Calculated properties

## cubic Cs2NaAlF6, -1% biaxial strain parallel to (001)
PET-OMat-S (machine-learned potential) results
elastic strain energy: 0.300 meV/atom
average in-plane stress (tensile positive): -0.300 GPa

## BaCO3 in R3m, +0.5% biaxial strain in the (0001) plane
MACE-MPA-0+D3(BJ) (machine-learned potential) results
elastic strain energy: 0.257 meV/atom
average in-plane stress (tensile positive): 0.530 GPa

## Sn3Si7 in I-4m2, +3% uniaxial strain along [110], other dimensions held
HSE06 results
elastic strain energy: 8.196 meV/atom
σ (uniaxial, tension positive): 3.662 GPa

## MgLaY in #107, +2.25% shear deformation between [110] and [001]
PET-MAD-S 1.6 (machine-learned potential) results
elastic strain energy: 1.401 meV/atom
shear stress: 0.617 GPa